DFT results

Q: What does HSE06 give for a (001)-oriented CaPtGa2 surface (Cmcm) (d_slab = 13.8 Å) (remark: doubtful)?
A: The density of states within about 0.2 eV of the Fermi level is 0.382 states/eV per atom.

Q: What does HSE06 give for the neutral point defect Ga(Al) (site 1 of 2) in InGa2Al3P6 (P-4m2) (24-atom simulation cell)?
A: The computed widest gap near the Fermi level is 2.258 eV and the computed gap between filled and empty levels is 2.258 eV.